First-principles data

- bare Ge(100) in the p(2×2) buckled-dimer reconstruction, F atom (bonded to W, and to Ge of the surface) of intact adsorbed WF6, 0.78 nm⁻² coverage: PBEsol ΔSCF on r2SCAN+rVV10 geometries (remark: not checked against measurements; partly dissociated, with a bond stretched by over 18%) F 1s binding energy minus that of F bonded to W in gaseous WF6 -3.91 eV
- bare anatase TiO2(101), F atom (bonded to Mo, and to Ti of the surface; one of 2 alike) of intact adsorbed MoF6, coverage 0.86 per nm²: HSE06 ΔSCF on r2SCAN+rVV10 geometries (remark: not checked against measurements; at best metastable, as a reacted form is lower) F 1s binding energy minus that of F bonded to Mo in gaseous MoF6 -2.45 eV
- monoclinic HfO2 (space group P21/c), Lu on Hf's site next to interstitial F, charge -2, atom: F with 2 Hf at 2.18 to 2.26 Å, 7 O at 2.31 to 2.79 Å and 1 Lu at 2.44 Å, part of the defect: PBEsol ΔSCF on r2SCAN geometries (remark: such values missed their lab check, which had only other elements) F 1s core-level binding energy shift relative to substitutional F on the O site in charge state +1 -2.23 eV
- bare GaAs (110) substrate, F atom (bonded to 2 Ga of the surface) of reacted SF6 (split into F3S (with no bond to the surface) and 3 × F (on Ga)), 0.74 nm⁻² coverage: r2SCAN ΔSCF on r2SCAN+rVV10 geometries (remark: not checked against measurements; other products may be lower) F 1s binding energy minus that of F bonded to S in gaseous SF6 -5.26 eV, F 1s BE shift, initial-state part (reference: F bonded to S in gas-phase SF6) -1.80 eV, screening contribution to the F 1s binding energy shift with respect to F bound to S in gaseous SF6 -3.46 eV
- Si0.5Ge0.5(100) with OH and H coadsorbed at the Si and Ge sites, respectively, of every dimer, on alternate sides of the row, F atom (in C4F6; bonded to C; F-C 1.31 Å; one of 3 alike) of reacted hexafluorobutadiene (inserted into a surface Ge-Si bond), 0.82 nm⁻² coverage: r2SCAN ΔSCF on r2SCAN+rVV10 geometries (remark: not checked against measurements; one random arrangement of the alloy; other products may be lower; less sure, as electrons probably drifted into a level that the hole pulls down) F 1s BE shift from the 6-atom average of F bonded to C in gas-phase C4F6 -1.40 eV, final-state part of the F 1s XPS binding-energy shift relative to F bonded to C in isolated C4F6, mean over 6 such atoms -1.27 eV
- O(2×2)/Ru(0001) surface with hcp-site O at 1/4 ML coverage, F atom (in F5W; bonded to W, and to Ru of the surface; one of 2 alike) of the adsorbed product of the step WF6 → WF5* + F*, 0.99 nm⁻² coverage: PBEsol ΔSCF on r2SCAN+rVV10 geometries (remark: not checked against measurements; the product may have lower forms) F 1s binding energy shift relative to F bonded to W in gas-phase WF6 (work function of the adsorbate-free surface added) -3.34 eV
- fluorinated wurtzite ZnO(10-10), with 11.9 F per nm², F atom (in F5Mo; bonded to Mo, and to Zn of the surface; F-Mo 1.98 Å, F-surface Zn 2.13 Å) of reacted MoF6 (split into F5MoO (with O from the slab, on Zn) and F (on Zn)), coverage 0.75 per nm²: HSE06 ΔSCF on r2SCAN+rVV10 geometries (remark: not checked against measurements; the surface is metastable, as it has a lower form; other products may be lower) F 1s binding energy minus that of F bonded to Mo in gaseous MoF6 -1.16 eV
- 4H-SiC(0001) surface functionalized with one OH at each top-layer Si site, F atom (in CHF2; bonded to C; one of 2 alike) of reacted CF2 (turned into CHF2 (with H from the slab, on O)), 1.02 nm⁻² coverage: r2SCAN ΔSCF on r2SCAN+rVV10 geometries (remark: not checked against measurements; an idealized termination; other products may be lower) F 1s binding energy minus that of F bonded to C in gaseous CF2 -3.62 eV, F 1s BE shift, initial-state part (reference: F bonded to C in gas-phase CF2) -2.00 eV, screening contribution to the F 1s binding energy shift with respect to F bound to C in gaseous CF2 -1.62 eV
- quartz-type GeO2, fluorine–yttrium complex (FO–YGe), charge -2, atom: F with 1 Ge at 1.97 Å, 1 Y at 2.23 Å and 3 O at 2.44 to 2.51 Å, part of the defect: PBEsol ΔSCF on r2SCAN geometries (remark: such values missed their lab check, which had only other elements) F 1s core-level binding energy shift relative to substitutional F on the O site in charge state +1 -4.53 eV
- β-Si3N4(0001) with 6.0 NH2 and 6.0 NH per nm², F atom (no bond to the surface; accepting 3 H bonds from N) of reacted ClF3 (split into ClF2 (with no bond to the surface) and F (on N)), coverage 0.67 per nm²: HSE06 ΔSCF on r2SCAN+rVV10 geometries (remark: not checked against measurements; other products may be lower) F 1s BE shift from the 3-atom average of F bonded to Cl in gas-phase ClF3 -5.77 eV
- clean amorphous InGaZnO4 surface, F atom (in ClF2; bonded to Cl, and to In of the surface) of reacted ClF3 (split into ClF2 (on In and O) and F (on Zn)), 0.86 nm⁻² coverage: r2SCAN ΔSCF on r2SCAN+rVV10 geometries (remark: not checked against measurements; one small patch, and a learned potential made the glass; other products may be lower; less sure, as electrons probably drifted into a level that the hole pulls down) F 1s BE shift from the 3-atom average of F bonded to Cl in gas-phase ClF3 -2.24 eV, final-state part of the F 1s XPS binding-energy shift relative to F bonded to Cl in isolated ClF3, mean over 3 such atoms -1.84 eV
- bare hexagonal La2O3(0001), F atom (bonded to 3 La of the surface; F-surface La 2.46 to 2.59 Å) of reacted XeF2 (split into Xe (on La) and 2 × F (on La)), coverage 0.83 per nm²: PBEsol ΔSCF on r2SCAN+rVV10 geometries (remark: not checked against measurements; other products may be lower; a little less sure, as it converged slowly) F 1s binding energy minus that of F bonded to Xe in gaseous XeF2 -2.40 eV
- bare GaN(10-10), F atom (bonded to B; one of 2 alike) of intact adsorbed BF3, coverage 1.01 per nm²: HSE06 ΔSCF on r2SCAN+rVV10 geometries (remark: not checked against measurements; partly dissociated, with a bond stretched by over 18%) F 1s binding energy minus that of F bonded to B in gaseous BF3 -4.40 eV
- bare TiN (100) substrate, F atom (bonded to Ti of the surface) of reacted hexafluoroacetylacetone (enol) (split into C5H2F5O2 (on Ti) and F (on Ti)), 0.86 nm⁻² coverage: PBEsol ΔSCF on r2SCAN+rVV10 geometries (remark: not checked against measurements; other products may be lower) core-level F 1s binding-energy shift (relative to F bonded to C in gaseous Hhfac, a mean over 3 such atoms, after adding the adsorbate-free surface's work function) -7.74 eV
- adsorbate-free Ir(111), F atom (bonded to S; F-S 1.57 Å; one of 2 alike) of intact adsorbed SF4, 0.98 nm⁻² coverage: RPBE ΔSCF on r2SCAN+rVV10 geometries (remark: not checked against measurements; at best metastable, as a reacted form is lower) EB(F 1s) plus adsorbate-free surface work function, minus EB of F bonded to S in gaseous SF4 (F–S 1.56 Å) -3.19 eV
- gaseous carbon tetrafluoride (CF4), F atom (bonded to C; one of 4 alike), isolated-molecule calculation: all-electron r2SCAN ΔSCF on r2SCAN+rVV10 geometries F 1s binding energy minus that of F bonded to H in gaseous HF 1.05 eV